DFT results

a free-standing (100) slab of polar orthorhombic (Pca21) HfO2 with 4 cation layers (polarization along c, fluorine substituted for oxygen 2:1 on both surfaces, 2 O replaced per surface per 25 Å² cell) was studied in r2SCAN+rVV10 (remark: not checked against measurements), where its diagonal component of the surface stress tensor along the 5.01 Å cell edge (tension positive) equals 0.41 N/m, its in-plane surface stress normal to the 5.01 Å lattice vector (positive = tensile) equals -0.56 N/m and its magnitude of the surface shear stress along the 5.01 Å cell edge equals 0.72 N/m.